formula  symmetry  method  cell volume per atom [Å^3/atom]
AgGaSeTe  Cc  optB88-vdW  28